First-principles data

A neutral Mo antisite on the W site (Mo$_\text{W}$) in orthorhombic WMo$_{3}$C$_{4}$ [Pmn2$_{1}$] (32-atom cell) was studied in r2SCAN+SOC, where its D(E) averaged from about 0.4 eV below to about 0.4 eV above E$_{F}$ equals 0.199 states/eV per atom.

Ta5WTiC7 [R3m] was studied in PBEsol, where its D(E) averaged from about 0.4 eV below to about 0.4 eV above E$_{F}$ equals 0.326 states/eV per atom, its Voigt–Reuss–Hill shear modulus equals 224.3 GPa, its isotropic Young's modulus in the Voigt–Reuss–Hill (VRH) scheme equals 550.8 GPa, its second-order elastic constant C$_{11}$ equals 624.6 GPa, its second-order elastic constant C$_{12}$ equals 168.4 GPa and its second-order elastic constant C$_{13}$ equals 219.5 GPa.